DFT results

Calculations on orthorhombic Y4RuZn3 (space group Pmmm, no. 47) with r2SCAN yield an Y 4d projected DOS at the Fermi level (states/eV per Y atom) of 0.92, a Ru 4d projected DOS at the Fermi level (states/eV per Ru atom) of 0.38 and a Zn 3d projected DOS at the Fermi level (states/eV per Zn atom) of 0.018.